r²SCAN gives Ba₂O(OH)₂ (space group C2/m) a shear modulus of 23 GPa and a tensile modulus of 61 GPa.
r²SCAN predicts that the (102) surface of CaZn2Ga (space group Pnma) has a WF of 2.96 eV.